SnAuPdSb [#156], (11-20) slab, 6.3 Å film by DFT-r2SCAN => work function 4.56 eV